## Ga1 Hf1 Ru2 [P4/mmm, No. 123]
r²SCAN results
DOS(E<sub>F</sub>) (with SOC): 0.51 per eV per atom

## RbBi [P21/c]
r2SCAN+rVV10 results
stiffness matrix element C<sub>11</sub>: 19.4 GPa
stiffness matrix element C<sub>12</sub>: 8.2 GPa
stiffness matrix element C<sub>13</sub>: 5.4 GPa
stiffness matrix element C<sub>22</sub>: 26.5 GPa
stiffness matrix element C<sub>23</sub>: 9.5 GPa
stiffness matrix element C<sub>33</sub>: 20.9 GPa

## CsSnPS4 [Pnma]
r2SCAN+rVV10 results
stiffness matrix element C<sub>44</sub>: 1.0 GPa
stiffness matrix element C<sub>55</sub>: 0.9 GPa
stiffness matrix element C<sub>66</sub>: 7.2 GPa

## Mo1 S4 Se4 W3 [P3m1, No. 156]
r2SCAN+rVV10 results
W–S nearest-neighbor distance: 2.42 Å
Mo–Se nearest-neighbor distance: 2.51 Å
W–Se nearest-neighbor distance: 2.52 Å

## A15 Nb3Pb [Pm-3n]
r²SCAN results
Nb–Nb nearest-neighbor distance: 2.68 Å
Nb–Pb nearest-neighbor distance: 2.99 Å

## Cu1 Pt5 Zn4 [P4/mmm, No. 123]
r²SCAN results
Pt–Cu nearest-neighbor distance: 2.63 Å
Pt–Zn nearest-neighbor distance: 2.63 Å

## Fe1 V3 Zr2 [R-3m, No. 166]
r²SCAN results
unscreened plasma frequency: 3.47 eV
v<sub>F</sub>,rms: 3.13 ×10⁵ m/s
interconnect figure of merit ρλ: 14.2 ×10⁻¹⁶ Ω m²
lowest plasma frequency ω<sub>p</sub>: 3.38 eV
ω<sub>p</sub>,max: 3.64 eV
ρλ product along the best axis: 12.9 ×10⁻¹⁶ Ω m²

## Y2Pd2Cu [Immm]
r²SCAN results
4d-projected local density of states at the Fermi level per eV per yttrium atom: 0.77
4d-projected local density of states at the Fermi level per eV per palladium atom: 0.13
3d-projected local density of states at the Fermi level per eV per copper atom: 0.071

## Ca5 Cu2 Mg1 [Immm, No. 71]
r²SCAN results
mean Bader basin volume V<sub>Bader</sub> of Ca: 19.6 Å^3
mean Bader basin volume V<sub>Bader</sub> of Mg: 58.4 Å^3
mean Bader basin volume V<sub>Bader</sub> of Cu: 45.9 Å^3

## Ir1 La2 Pt1 [P-3m1, No. 164]
r²SCAN results
unscreened Drude plasma frequency ħω_p: 4.51 eV
minimum unscreened ħω_p over polarizations: 3.72 eV
energy of the lowest plasmon mode: 9.10 eV
absorptance averaged over the solar spectrum in the opaque limit: 51 %
luminous transmittance of a 10 nm thick film: 42 %
width of the hyperbolic region: 0.00 eV

## Bi1 O1 Se1 [I4/mmm, No. 139]
r²SCAN results
magnitude of C<sub>Q</sub>(O): 0.450 MHz
highest zero-field quadrupole resonance frequency of the O nuclei: 0.135 MHz
V<sub>zz</sub> at the Se nucleus: 54.0 ×10²¹ V/m²
quadrupole asymmetry parameter for selenium: 0.00

## Sc2PdZn [Fm-3m]
r²SCAN results
atomic volume: 18.2 Å3/atom

## Cs2As2OF10 [P21/m]
r²SCAN results
volumetric mass density: 3.91 g/cm3

## Ga1 La1 Ni1 Rh1 Sb1 [P4/nmm, No. 129]
r²SCAN results
5s-projected local density of states at the Fermi level per eV per antimony atom: 0.017
5p-projected local density of states at the Fermi level per eV per antimony atom: 0.35

## Ag1 Cu1 Hf1 Se3 [Cmcm, No. 63]
r²SCAN results
electron DOS mass m<sub>de</sub>: 0.64 m_e
conduction band effective density of states N<sub>c</sub> at 300 K: 1.3e+19 cm^-3
E<sub>CB2</sub> − E<sub>CB1</sub>: 0.01 eV
effective mass (holes): 0.52 m_e
valence band DOS mass: 1.6 m_e
effective density of states in the valence band at 300 K: 5.2e+19 cm^-3

## Ce(AsO4)Br [C2/m]
r2SCAN shifted to the HSE06 gap results
refractive index at 589 nm normal to the ab plane: 2.38
refractive index along the b axis at 589 nm: 2.24
refractive index n<sub>a</sub> at 589 nm: 2.72